First-principles data

Formula & Symmetry & Method & Average distance from the Zr site to its 10 nearest neighbors [angstrom] \\
\hline
ZrTiGeSi3 & C2, No. 5 & GGA-PBE & 2.796 \\